Simulation summary

A Mn–P defect pair (Mn_{Ga}–P_{N}) in wurtzite GaN [P63mc] (charge +2, spin 1, about C3v symmetry, nucleus: Ga with 4 N at 1.94 to 1.98 Å, 4.82 Å from the atom with the most spin) was studied in r2SCAN on HSE06 geometries, where its ⁶⁹Ga quadrupolar coupling constant C_Q equals 12.3 MHz and its Voronoi spin population of the atom equals 0.000 electrons.